Simulation summary

[PBE] In4SbBi3 (Pmma), Pmma order with 25% unlike pairs: mean atomic volume = 31 A^3/atom
[PBEsol] GeSi9C2 (No. 8): mean atomic volume = 16 A^3/atom
[PBE] Cd4SnSe4Te (R3m): mean atomic volume = 25 A^3/atom
[LDA] AgSbBr4 (No. 10), pressurized to 1 GPa: mean atomic volume = 28 A^3/atom
[PET-OMAD-S (machine-learned potential)] V2Nb2TaN5 (No. 160), pressurized to 8 GPa: mean atomic volume = 9 A^3/atom
[PET-OMat-S (machine-learned potential)] NiMo (No. 123): mean atomic volume = 13 A^3/atom
[PET-OMAD-S (machine-learned potential)] Ti2CuZnSi4 (P-4m2): mean atomic volume = 14 A^3/atom
[PBEsol] SnCuIn2 (No. 11): mean atomic volume = 22 A^3/atom
[MACE-MPA-0+D3(BJ) (machine-learned potential)] Bi2Sb2S3Te3 (No. 8), +1% (010) biaxial strain: mean atomic volume = 29 A^3/atom
[PBE] Zr2AlTlO6 (No. 38): mean atomic volume = 18 A^3/atom
[GFN1-xTB (tight binding)] GeSi5 (No. 119), -1% (110) biaxial strain: mean atomic volume = 22 A^3/atom
[MACE-MPA-0 (machine-learned potential)] Sn2Fe3La (No. 191), -0.8% (0001) biaxial strain: mean atomic volume = 19 A^3/atom